Simulation summary

When Cl-site S in tetragonal Cl$_{4}$K$_{2}$Pt (P4/mmm) (1/16 substitution) is calculated with SevenNet-l3i5 (machine-learned potential), the substitutional energy is 1.7 eV.

We ran SevenNet-0 (machine-learned potential) on Sb-site Si in orthorhombic FeSb (Cmcm) (1/16 substitution) and found that its substitutional energy is -0.3 eV.

We ran LDA on Se-site Sb (site 1 of 2) in monoclinic Cd$_{3}$Se$_{2}$Te (P2$_{1}$) (1/8 substitution) (remark: doubtful: it includes the strain energy of another functional's geometry) and found that its substitutional energy is 2.1 eV.

We ran r²SCAN on Al substituting for Be in antifluorite Be2B (Fm-3m) (1 in 32) (remark: doubtful: it includes the strain energy of another functional's geometry) and found that its substitutional energy is -0.2 eV.

We ran PET-OMat-S (machine-learned potential) on Si-site Ge (10-fold site) in rhombohedral CoCuSi$_{4}$ (R-3m) (+4.5% biaxial strain in the (0001) plane (cubic {111}), 1 in 16 substituted) and found that its substitutional energy is 0.3 eV.

When Te-site P in tetragonal BiCuOTe (P4/nmm) (1/8 substitution) is calculated with PBE+D3(BJ) (remark: doubtful: it includes the strain energy of another functional's geometry), the substitutional energy is 0.4 eV.

When Si substituting for As in Hf3As2S3 (P-62m) (1 in 6) is calculated with PET-OMat-S (machine-learned potential), the substitutional energy is 1.4 eV.

When N-site S (site 2 of 2) in beta-N$_{4}$Sn$_{3}$ (1/16 substitution) is calculated with PBE, the substitutional energy is -0.2 eV.

We ran r²SCAN+D4 on Te-site As in rhombohedral BiSbSe$_{2}$Te (R3m) (1/7 substitution) (remark: doubtful: it includes the strain energy of another functional's geometry) and found that its substitutional energy is 0.9 eV.

When Si-site In (site 5 of 5) in monoclinic ordered Si$_{0.5}$Sn$_{0.5}$ (Cm) (1/15 substitution) is calculated with PET-OMAD-S (machine-learned potential), the substitutional energy is 0.3 eV.

We ran PBEsol on a substitutional Ag impurity in Pt (1/27 substitution) and found that its substitutional energy is 0.2 eV.

When Rb-site Ba in vacancy-ordered double perovskite Cl$_{6}$PtRb$_{2}$ (1/8 substitution) is calculated with PET-OMat-S (machine-learned potential), the substitutional energy is -2.6 eV.

We ran r²SCAN on Ti-site Mn in C54-Si$_{2}$Ti (1/12 substitution) (remark: doubtful: it includes the strain energy of another functional's geometry) and found that its substitutional energy is 1.6 eV.

When Se-site Br (next to 6 Sb) in monoclinic BiSb$_{3}$Se$_{3}$Te$_{3}$ (Cm) (1/9 substitution) is calculated with SevenNet-l3i5+D3(BJ) (machine-learned potential), the substitutional energy is -0.4 eV.

When Ge-site Ga (site 4 of 6) in trigonal Ge$_{6}$PbSn (P3m1) (1/24 substitution) is calculated with PBEsol (remark: doubtful: it includes the strain energy of another functional's geometry), the substitutional energy is -0.2 eV.

We ran PET-OMat-S (machine-learned potential) on B-site Be (site 1 of 2) in hexagonal BN (P-6m2) (1/18 substitution) (remark: doubtful: it includes the strain energy of another functional's geometry) and found that its substitutional energy is 2.4 eV.